First-principles data

bare TiN(100), reaction TiCl4 → TiCl3* + Cl* at a full inhibitor layer of bis(dimethylamino)dimethylsilane (bound by SiMe2(NMe2)2 → SiC4H12N* + C2H6N*; 1.1 per nm²), 1.78 nm² cell by r²SCAN+rVV10 → shorter of the two reacting Ti-Cl distances at the TS 2.78 angstrom, reacting Ti-Cl distance at the transition state (longer of two) 3.17 angstrom, Ti–Ti distance at the reaction center in the transition-state structure 3.09 angstrom